Q: What does PET-OMAD-S (machine-learned potential) give for Ta₄Nb₂C₃ (P3m1)?
A: The bulk modulus is 217 GPa.

Q: What does LAK give for Mg3ZnO4 (C2/m) (at 1.5 GPa)?
A: The computed smallest direct gap is 4.870 eV.

Q: What does SCAN+rVV10 give for Hf₃S₃Se₂Te (R3)?
A: The hole mass (harmonic mean over directions) is 0.276 m_e.

Task: estimate the TASK result for InGaSb₂ (R3m) (remark: doubtful: the gap is so narrow that the bands may be crossed or inverted).
Answer: computed smallest direct gap 0.119 eV
Experiment gives Ga0.5In0.5Sb (alloy, F-43m) a band gap of 0.34 eV.

Q: What does PET-OMat-S (machine-learned potential) give for Sc3In2GaN6 (P3m1)?
A: The formation energy is -0.89 eV/atom.

Q: What does PET-OMat-S (machine-learned potential) give for Mn2FeIn (F-43m) (remark: not the ground state)?
A: The volume is 14.2 Å³/atom.

Task: estimate the DFT-r2SCAN result for Ga₂BAlN₃As (Pm).
Answer: volume 11.9 Å³/atom

Task: estimate the HISS result for Sr₄La₂AlInO₂ (I4/mmm) (same cell size and shape as Ca₄La₂AlInO₂).
Answer: lowest optical phonon at the zone centre (negative if imaginary) -38.52 cm⁻¹

Q: What does DFT-HSE06 give for Ag2HgGeSe3Te (Cm) (at 2 GPa)?
A: The computed band gap is 0.50 eV.

Task: estimate the DFT (LDA) result for SrCaAu₂Al₂ (P3̄m1) (same cell size and shape as SrCaAu₂Ga₂).
Answer: density of states within about 0.2 eV of the Fermi level 0.638 states/eV per atom

Task: estimate the rVV10 result for Sn₂TiS₂Se₄ (P3̄m1).
Answer: volume 24.7 Å³/atom

Q: What does mBEEF give for Rb₂LiAlF₆ (P3̄m1)?
A: The computed smallest direct gap is 8.141 eV.

Task: estimate the DFT-PBEsol result for ScAgSn (F4̄3m).
Answer: formation energy -0.50 eV/atom

Q: What does DFT-r2SCAN give for Nb₂WB₆ (R3̄m)?
A: The density is 8.847 g/cm³, the mean distance to the nearest neighbour is 1.967 Å, the lattice constant a is 5.320 Å, the lattice constant c is 9.982 Å and the mean distance from the Nb site to its 12 nearest neighbours is 2.435 Å.

Task: estimate the DFT-r2SCAN result for K₃TeF (Pm3̄m).
Answer: volume 29.0 Å³/atom

Task: estimate the DFT-PBEsol result for MgCdZnTe₃ (P6₃mc) (remark: doubtful).
Answer: mean electronic relative permittivity 7.642, mean lattice thermal conductivity at 300 K 4.096 W/(m K), lattice thermal conductivity across the c axis at 300 K 4.529 W/(m K), lattice thermal conductivity along the c axis at 300 K 3.229 W/(m K), mean lattice thermal conductivity at 300 K with a single isotope of each element 4.189 W/(m K) and long-wavelength refractive index (mean over directions) 2.764